formula; case; method; remark; gallium-71 quadrupolar coupling C_Q [MHz]
amorphous InGaZnO4; "Ga atom (bonded to 5 O; to 4 O without the defect; 2.25 Å from the defect) at interstitial H (charge -1; as a hydroxyl; nearest metals Ga at 2.2 Å, Zn at 2.4 Å, Ga at 2.4 Å, In at 2.9 Å and Ga at 3.0 Å)"; LAK on r²SCAN geometries; "such values missed their lab check; a learned potential made the glass; metals trap two of the electrons, and in HSE06 such forms are almost never as stable as charge +1; includes a lasting rearrangement of the glass"; 17.2